Computed values

Within r²SCAN, the P_Ge–V_Ge complex in hexagonal germanium dioxide (charge -1, C1 symmetry, local vibrational mode: the 5th highest of 6 found about its light atoms, in a phonon gap) (remark: further local modes may be missing; may lie within the host's longitudinal optical band) is found to have a squared amplitude of the normalised mass-weighted eigenvector on one O atom at a distance of 1.60 Å from the defect P of 0.37, a squared amplitude of the normalised mass-weighted eigenvector on one O atom at a distance of 1.59 Å from the defect P of 0.17, a kinetic energy distribution (KED) fraction for the P atom in the defect of 0.14, a squared amplitude of the normalised mass-weighted eigenvector on one O atom at a distance of 1.46 Å from the defect P of 0.11, a squared amplitude of the normalized mass-weighted eigenvector on a Ge atom close to the defect of 0.04 and a squared amplitude of the normalised mass-weighted eigenvector on one O atom at a distance of 1.56 Å from the defect P of 0.04. The Be_Ga–V_N complex in wurtzite gallium nitride [P63mc] (charge 0, C3v symmetry, local vibrational mode: the highest of 3, 2-fold degenerate) was studied in r²SCAN (remark: may lie within the host's longitudinal optical band), where its kinetic energy distribution (KED) fraction for the Be atom in the defect equals 0.51, its highest single-atom kinetic energy fraction of the mode among 3 N neighbors at 1.71 Å from the defect Be atom equals 0.11, its kinetic energy distribution (KED) fraction for the 2nd most contributing of 3 N atoms located 1.71 Å from the defect Be equals 0.10 and its fraction of the mode's kinetic energy on an N atom 1.71 Å from the defect's Be (3rd largest fraction among 3 such atoms) equals 0.10.